DFT results

[ωB97X-D3(BJ)] gaseous MoCpH(CO)3⁺, doublet, cation of: tricarbonyl(cyclopentadienyl)hydridomolybdenum: C-Mo-Cp angle (max.) = 117 °, smallest angle subtended at molybdenum by its carbon and hydrogen neighbours = 71 °, maximum bond angle θ(C-Mo-H) = 136 °, angle subtended at Mo by the cyclopentadienyl ring centre and the H atom = 108 °